Task: estimate the OFR2 result for zirconium-site ruthenium (8-fold site) in Mn5Si3-type Zr₅Si₃ (space group P6₃/mcm) (5% Ru-doped).
Answer: density of states within about 0.4 eV of the Fermi energy 0.591 states/eV per atom

Q: What does r2SCAN give for manganese-site silver (next to 12 Ni) in Ni₅CoMn₂ (space group P4/mmm) (1 in every 8 substituted)?
A: The density of states within about 0.4 eV of the Fermi energy is 0.709 states/eV per atom, the spin polarization near EF is -48.59 %, the M_tot per cell is 46.12 μB and the maximum spin magnetic moment on a single atom is 3.660 μB.